Simulation summary

According to harmonic transition-state theory on rev-vdW-DF2, the reaction Ru(cymene)* + O* → Ru(cyclo[C(CH(CH2)(CH3))CHCHC(CH3)CHCH])* + OH* on Ru(10-15) (cymene: p-cymene) (remark: this method missed its lab check on barriers; an adsorbate's ring lies on the surface, and has nearly left its metal) has a log10 of the forward rate constant in s⁻¹ at 200 °C, per site at unit coverages of -2.4, a log10 of the forward rate constant in s⁻¹ at 300 °C, per site at unit coverages of 0.3 and a log10 of the forward rate constant in s⁻¹ at 400 °C, per site at unit coverages of 2.1.
According to harmonic transition-state theory on optB88-vdW//rev-vdW-DF2, the step MoF5* + Si* → MoF4* + SiF* on Mo(110) with a preadsorbed Si coverage of 10.7 nm⁻² (slab cell with a surface area of 1.12 nm²) (remark: the same calculation in rev-vdW-DF2 missed its lab check on clean surfaces' barriers; a ligand has nearly left the adsorbed molecule; an adsorbed state may be short-lived; the surface itself rearranges; the path may rise further; only an estimate, as no saddle converged; may be too fast, as any rise to the separated fragments isn't counted) has a log10 of the forward rate constant in s⁻¹ at 200 °C, per site at unit coverages of -0.1, a log10 of the forward rate constant in s⁻¹ at 300 °C, per site at unit coverages of 2.0 and a log10 of the forward rate constant in s⁻¹ at 400 °C, per site at unit coverages of 3.4.
At the harmonic transition-state theory on rev-vdW-DF2 level, the reaction Ir(hfac)(CO)2* → Ir(hfac)(CO)* + CO* on Ir(111) precovered with 5.6 CO per nm² (1.61 nm² cell, hfac: hexafluoroacetylacetonate) (remark: this method missed its lab check on clean surfaces' barriers; may be too fast, as any rise to the separated fragments isn't counted) shows a decadic logarithm of the forward rate coefficient in s⁻¹ at 200 °C of 10.4, a decadic logarithm of the forward rate coefficient in s⁻¹ at 300 °C of 10.8, a decadic logarithm of the forward rate coefficient in s⁻¹ at 400 °C of 11.1 and a log10 of the reactive sticking probability at 300 °C, assuming no blocking by the layer of 0.0.
According to harmonic transition-state theory on r2SCAN+rVV10//rev-vdW-DF2, NiCl* + * → Ni* + Cl* on Al-terminated Ni2Al3(10-11), with * a surface site (remark: the same calculation in rev-vdW-DF2 missed its lab check on barriers) has a decadic logarithm of the forward rate coefficient in s⁻¹ at 200 °C of 7.8, a decadic logarithm of the forward rate coefficient in s⁻¹ at 300 °C of 8.6, a decadic logarithm of the forward rate coefficient in s⁻¹ at 400 °C of 9.2 and a log10 k_b (s⁻¹ per site, unit coverages) at 300 °C of 11.0.
At the harmonic transition-state theory on optB88-vdW//rev-vdW-DF2 level, Ru(C2H4)Cl3* dissociation into RuCl3* and C2H4* on the Al/Ru-terminated RuAl(110) surface (remark: the same calculation in rev-vdW-DF2 missed its lab check on barriers) shows a decadic logarithm of the forward rate coefficient in s⁻¹ at 200 °C of 11.4, a decadic logarithm of the forward rate coefficient in s⁻¹ at 300 °C of 11.7, a decadic logarithm of the forward rate coefficient in s⁻¹ at 400 °C of 11.9 and a log10 k_b (s⁻¹ per site, unit coverages) at 300 °C of 12.6.
According to harmonic transition-state theory on rev-vdW-DF2, the reaction Ni(Me-amd)2* + H* → Ni(Me-amd)* + HMe-amd* on Al-terminated NiAl(100) (HMe-amd: N,N'-dimethylacetamidine, Me-amd: N,N'-dimethylacetamidinate) (remark: this method missed its lab check on barriers; a lower path, on which other bonds change too, may exist; the barrier may be far too high, as the path may not begin at the reactant's lowest pose) has a log10 of the forward rate constant in s⁻¹ at 200 °C, per site at unit coverages of -3.8, a log10 of the forward rate constant in s⁻¹ at 300 °C, per site at unit coverages of -0.9, a log10 of the forward rate constant in s⁻¹ at 400 °C, per site at unit coverages of 1.2 and a log10 k_b (s⁻¹ per site, unit coverages) at 300 °C of -4.5.
At the harmonic transition-state theory on RPBE//rev-vdW-DF2 level, dissociation of adsorbed Rh(acac)(CO)2 into Rh(CO)2* and acac* on rhodium(211) bearing a CO precoverage of 7.3 nm⁻² (1.78 nm² cell, acac: acetylacetonate) (remark: may be too fast, as any rise to the separated fragments isn't counted; the reactant is unbound in this method, so this means little) shows a decadic logarithm of the forward rate coefficient in s⁻¹ at 200 °C of 10.3, a decadic logarithm of the forward rate coefficient in s⁻¹ at 300 °C of 10.8 and a decadic logarithm of the forward rate coefficient in s⁻¹ at 400 °C of 11.2.
According to harmonic transition-state theory on r2SCAN+rVV10//rev-vdW-DF2, the reaction AlH2(Cp)* → AlH2* + (Cp)* on Al-terminated D023-ZrAl3(110) (remark: the same calculation in rev-vdW-DF2 missed its lab check on barriers) has a decadic logarithm of the forward rate coefficient in s⁻¹ at 200 °C of 6.4, a decadic logarithm of the forward rate coefficient in s⁻¹ at 300 °C of 7.5, a decadic logarithm of the forward rate coefficient in s⁻¹ at 400 °C of 8.3, a log10 k_b (s⁻¹ per site, unit coverages) at 300 °C of 10.6 and a log10 of the reaction probability per gas-surface collision at 300 °C of 0.0.
According to harmonic transition-state theory on RPBE//rev-vdW-DF2, the reaction Ti(HN(CH3)2)(N(CH3)2)2CpN* → Ti(N(CH3)2)2CpN* + HN(CH3)2* on N/Ti-terminated TiN(100) (remark: only an estimate, as no saddle converged) has a decadic logarithm of the forward rate coefficient in s⁻¹ at 200 °C of 10.3, a decadic logarithm of the forward rate coefficient in s⁻¹ at 300 °C of 10.7, a decadic logarithm of the forward rate coefficient in s⁻¹ at 400 °C of 11.0 and a log10 k_b (s⁻¹ per site, unit coverages) at 300 °C of 8.8.
According to harmonic transition-state theory on rev-vdW-DF2, the reaction Al(N(CH3)2)Cl2* → AlCl2* + N(CH3)2* on Al/Cu-terminated η2-CuAl(001) (axes b < c < a) (remark: this method missed its lab check on barriers) has a decadic logarithm of the forward rate coefficient in s⁻¹ at 200 °C of 1.6, a decadic logarithm of the forward rate coefficient in s⁻¹ at 300 °C of 3.7, a decadic logarithm of the forward rate coefficient in s⁻¹ at 400 °C of 5.3, a log10 k_b (s⁻¹ per site, unit coverages) at 300 °C of 8.8 and a log10 of the reaction probability per gas-surface collision at 300 °C of 0.0.
At the harmonic transition-state theory on RPBE//rev-vdW-DF2 level, Co(CH2CHCH2)(CO)3* → Co(CO)3* + CH2CHCH2* on CoSi2(111) with Si termination and a N(CH3)2 precoverage of 2.7 per nm² (slab cell with a surface area of 1.49 nm²) (remark: the path may rise further; a lower path may have been missed; only an estimate, as no saddle converged; may be too fast, as any rise to the separated fragments isn't counted; the reactant is unbound in this method, so this means little) shows a decadic logarithm of the forward rate coefficient in s⁻¹ at 200 °C of -1.2, a decadic logarithm of the forward rate coefficient in s⁻¹ at 300 °C of 1.3 and a decadic logarithm of the forward rate coefficient in s⁻¹ at 400 °C of 3.0.
According to harmonic transition-state theory on RPBE//rev-vdW-DF2, the reaction CH3CNCH3* → CH3CNCH2* + H* on Al/Cu-terminated θ-CuAl2(101) has a decadic logarithm of the forward rate coefficient in s⁻¹ at 200 °C of 1.1, a decadic logarithm of the forward rate coefficient in s⁻¹ at 300 °C of 3.0, a decadic logarithm of the forward rate coefficient in s⁻¹ at 400 °C of 4.4 and a log10 k_b (s⁻¹ per site, unit coverages) at 300 °C of 8.0.
At the harmonic transition-state theory on rev-vdW-DF2 level, the reaction Ni(CH2CHCH2)(Cp)* → Ni(cyclo[CCHCHCHCH])(CH2CHCH2)* + H* on Ni/Si-terminated NiSi(010) (axes b < a < c) (remark: this method missed its lab check on barriers; the barrier may be far too high, as the path may not begin at the reactant's lowest pose) shows a decadic logarithm of the forward rate coefficient in s⁻¹ at 200 °C of 1.2, a decadic logarithm of the forward rate coefficient in s⁻¹ at 300 °C of 3.3, a decadic logarithm of the forward rate coefficient in s⁻¹ at 400 °C of 4.8 and a log10 of the reaction probability per gas-surface collision at 300 °C of 0.0.
At the harmonic transition-state theory on rev-vdW-DF2 level, the reaction CpH* → cyclo[CCH2CHCHCH]* + H* on Hf/N-terminated HfN(100) (remark: this method missed its lab check on barriers) shows a decadic logarithm of the forward rate coefficient in s⁻¹ at 200 °C of -2.3, a decadic logarithm of the forward rate coefficient in s⁻¹ at 300 °C of 0.6, a decadic logarithm of the forward rate coefficient in s⁻¹ at 400 °C of 2.7, a log10 k_b (s⁻¹ per site, unit coverages) at 300 °C of 5.4 and a log10 of the reaction probability per gas-surface collision at 300 °C of -2.2.